DFT results

Formula	Method	Electronic permittivity	Refractive index	Birefringence	Reflectance below the gap	Electronic polarisability [Å³ per formula unit]
natrochalcite-type NaCo2Mo2O10H3	HSE06	3.38	1.84	0.108	0.087	21.4